Computed values

When MgBeGe2Sb4 (I-4) is calculated with PBEsol, the modulus of rigidity (Hill average) is 24.39 GPa, the aggregate Young's modulus Y (VRH) is 62.90 GPa, the elastic stiffness constant C11 is 70.89 GPa, the elastic stiffness constant C12 is 38.97 GPa, the elastic stiffness constant C13 is 38.03 GPa and the elastic stiffness constant C33 is 75.88 GPa.